We ran r2SCAN shifted to the HSE06 gap + spin-orbit coupling on C₁₂H₁₂BiBr₃N₂ (P1̄) and found that its principal refractive index at 589 nm (axis inclined 34° to c) is 1.90, its refractive index for 589 nm light polarised at an angle of 37° to the b-axis is 1.97 and its principal refractive index at 589 nm (51° from a) is 2.12.
When KTb(CO3)2 (C2/c) is calculated with r2SCAN shifted to the HSE06 gap, the principal refractive index at 589 nm (axis inclined 25° to c) is 1.56, the principal refractive index at 589 nm (46° from a) is 1.69 and the real part of the refractive index for E ∥ b at 589 nm is 1.69.
We ran r2SCAN shifted to the HSE06 gap on K₂NaNpF₆ (P2₁/c) and found that its principal refractive index at 589 nm (7° from a) is 1.47, its 589 nm index of refraction with vibration direction nearly normal to (001) is 1.48 and its real part of the refractive index for E ∥ b at 589 nm is 1.49.
When Co₃Mn(PO₄)₄ (Pm) is calculated with r2SCAN+U shifted to the HSE06 gap, the real part of the refractive index for E ∥ b at 589 nm is 2.04, the principal refractive index at 589 nm (30° from a) is 2.17 and the principal refractive index at 589 nm (axis inclined 30° to c) is 2.27.
We ran r2SCAN+rVV10 shifted to the HSE06 gap on AlSbO₃ (P2₁2₁2₁) and found that its real part of the refractive index for E ∥ a at 589 nm is 1.89, its real part of the refractive index for E ∥ b at 589 nm is 1.93 and its real part of the refractive index for E ∥ c at 589 nm is 1.84.
When Zr₂Pd₂InSb (I4̄2d) is calculated with r2SCAN shifted to the HSE06 gap, the real part of the refractive index at 589 nm with the electric field perpendicular to c is 4.78 and the real part of the refractive index for E ∥ c at 589 nm is 5.18.
We ran r2SCAN+rVV10 shifted to the HSE06 gap on Rb₂BaHg₂Se₄ (C2/m) and found that its principal refractive index at 589 nm (axis inclined 29° to c) is 2.54, its principal refractive index at 589 nm (50° from a) is 2.85 and its real part of the refractive index for E ∥ b at 589 nm is 2.94.
In the lab, Si (Fd-3m) shows a refractive index of 3.42 (mid-infrared). When Si (P2₁/m) is calculated with r2SCAN shifted to the HSE06 gap, the refractive index at 589 nm for light polarized almost perpendicular to the bc plane is 3.75, the real part of the refractive index for E ∥ b at 589 nm is 3.76 and the principal refractive index at 589 nm (axis inclined 5° to c) is 4.04.
We ran r2SCAN shifted to the HSE06 gap on K₃EuSi₃O₈(OH)₂ (Pnma) and found that its real part of the refractive index for E ∥ a at 589 nm is 1.56, its real part of the refractive index for E ∥ b at 589 nm is 1.53 and its real part of the refractive index for E ∥ c at 589 nm is 1.54.
When Cs₂KFeOF₅ (I4mm) is calculated with r2SCAN+U shifted to the HSE06 gap, the real part of the refractive index at 589 nm with the electric field perpendicular to c is 1.57 and the real part of the refractive index for E ∥ c at 589 nm is 1.77.
When CsLaMnCl₆ (P312) is calculated with r2SCAN+U+rVV10 shifted to the HSE06 gap, the real part of the refractive index at 589 nm with the electric field perpendicular to c is 1.67 and the real part of the refractive index for E ∥ c at 589 nm is 1.64.
We ran r2SCAN+U+rVV10 shifted to the HSE06 gap on TiBr₂ (P6₃mc) and found that its real part of the refractive index at 589 nm with the electric field perpendicular to c is 2.10 and its real part of the refractive index for E ∥ c at 589 nm is 1.96.
We ran r2SCAN+rVV10 shifted to the HSE06 gap on C₁₃H₁₃NOS (P2₁) and found that its principal refractive index at 589 nm (axis inclined 10° to c) is 1.72, its real part of the refractive index for E ∥ b at 589 nm is 1.95 and its refractive index at 589 nm for light polarized almost perpendicular to the bc plane is 2.00.
When Pu₂NI₃ (C2/m) is calculated with r2SCAN+rVV10 shifted to the HSE06 gap, the real part of the refractive index for E ∥ b at 589 nm is 2.33, the real part of the refractive index for E ∥ a at 589 nm is 2.53 and the refractive index along c* at a wavelength of 589 nm is 2.62.
We ran r2SCAN shifted to the HSE06 gap on ZnGaF₅ (Immm) and found that its real part of the refractive index for E ∥ a at 589 nm is 1.46, its real part of the refractive index for E ∥ b at 589 nm is 1.45 and its real part of the refractive index for E ∥ c at 589 nm is 1.46.
We ran r2SCAN shifted to the HSE06 gap on RbKPuF6 (P-31c) and found that its real part of the refractive index at 589 nm with the electric field perpendicular to c is 1.42 and its real part of the refractive index for E ∥ c at 589 nm is 1.39.
We ran r2SCAN shifted to the HSE06 gap on Li3NdTb2Se6 (C2/m) and found that its refractive index along c* at a wavelength of 589 nm is 2.57, its real part of the refractive index for E ∥ a at 589 nm is 2.72 and its real part of the refractive index for E ∥ b at 589 nm is 2.72.
We ran r2SCAN shifted to the HSE06 gap on RbLaW₂O₈ (C2/m) and found that its 589 nm index of refraction with vibration direction nearly normal to (001) is 2.06, its real part of the refractive index for E ∥ b at 589 nm is 2.06 and its principal refractive index at 589 nm (5° from a) is 2.08.
We ran r2SCAN+rVV10 shifted to the HSE06 gap on C₁₆H₁₄CaO₈ (C2/c) and found that its principal refractive index at 589 nm (axis inclined 41° to c) is 1.56, its real part of the refractive index for E ∥ b at 589 nm is 1.82 and its principal refractive index at 589 nm (36° from a) is 1.92.
We ran r2SCAN+rVV10 shifted to the HSE06 gap on TlPbGaS3 (Cmcm) and found that its real part of the refractive index for E ∥ a at 589 nm is 3.20, its real part of the refractive index for E ∥ b at 589 nm is 3.14 and its real part of the refractive index for E ∥ c at 589 nm is 3.44.
We ran r2SCAN+rVV10 shifted to the HSE06 gap on Na₃Ba₂USe₆ (C2/m) and found that its principal refractive index at 589 nm (axis inclined 40° to c) is 2.58, its real part of the refractive index for E ∥ b at 589 nm is 2.62 and its principal refractive index at 589 nm (18° from a) is 2.64.
We ran r2SCAN+rVV10 shifted to the HSE06 gap on LaBiSe₃ (Cmcm) and found that its real part of the refractive index for E ∥ a at 589 nm is 4.27, its real part of the refractive index for E ∥ b at 589 nm is 4.14 and its real part of the refractive index for E ∥ c at 589 nm is 3.90.
When C₁₆H₁₂CuN₄O₄ (C2/c) is calculated with r2SCAN+rVV10 shifted to the HSE06 gap, the principal refractive index at 589 nm (axis inclined 36° to c) is 1.68, the real part of the refractive index for E ∥ b at 589 nm is 1.75 and the principal refractive index at 589 nm (32° from a) is 1.89.
We ran r2SCAN shifted to the HSE06 gap + spin-orbit coupling on BaAgBiSe₃ (P2₁/m) and found that its principal refractive index at 589 nm (axis inclined 34° to c) is 3.67, its principal refractive index at 589 nm (49° from a) is 3.79 and its real part of the refractive index for E ∥ b at 589 nm is 4.09.